| formula | symmetry | expt. | theory | result |
|---|---|---|---|---|
| Tl2SnBr6 | Fm-3m | - | HSE06 | computed band gap 2.06 eV |
| Ag₂MnGaTe₄ | I4̄, tetragonal | - | r²SCAN | theoretical density 5.74 g/cm^3; energy relative to competing phases 31 meV/atom; cohesive energy (E_coh) 2.92 eV atom⁻¹; total density of states (TDOS) at E_F 0.39 per eV per atom |
| Li3TaS4 | Pmn21 | - | G0W0@r²SCAN, before the exciton | computed QP gap E_g (G₀W₀, no e–h interaction) 4.75 eV |
| RbMoCl₆ | Cm, monoclinic | - | r²SCAN+U | theoretical density 2.63 g/cm^3; energy relative to competing phases 14 meV/atom |
| AgYS2 | R-3m | - | r²SCAN | heat of formation -1.53 eV atom⁻¹ |
| Li₄SrAs₂ | R3̄m, rhombohedral | - | HSE06 | computed band gap 1.47 eV |
| manganese sulfide | P6₃/mmc, hexagonal | MnS (Fm-3m): cohesive energy 773.7 kJ/mol (298.15 K, atomisation enthalpy at 298 K); MnS (α, cubic, Fm-3m): density 4 g/cm³ (298 K) | r²SCAN+rVV10 | theoretical density 4.31 g/cm^3; energy relative to competing phases -70 meV/atom; cohesive energy (E_coh) 4.38 eV atom⁻¹ |
| gadolinium dichloride | R3m, rhombohedral | - | r²SCAN+rVV10 | theoretical density 4.86 g/cm^3; energy relative to competing phases -15 meV/atom; cohesive energy (E_coh) 4.73 eV atom⁻¹ |
| Cs₂CuAcCl₆ | Fm3̄m, cubic | - | r²SCAN+rVV10 | bulk modulus 32 GPa |
| ordered Mg₀.₅Hg₀.₅ | P6₃/mmc, hexagonal | - | r²SCAN | theoretical density 8.56 g/cm^3; energy relative to competing phases 69 meV/atom; cohesive energy (E_coh) 1.24 eV atom⁻¹; total density of states (TDOS) at E_F 0.34 per eV per atom |
| Tl₃OI | Pnma, orthorhombic | - | r²SCAN+rVV10 | mean atomic volume 28.5 Å³ per atom |
| calcium metavanadate | C2/m, monoclinic | - | r²SCAN+U | theoretical density 3.10 g/cm^3; energy relative to competing phases -15 meV/atom |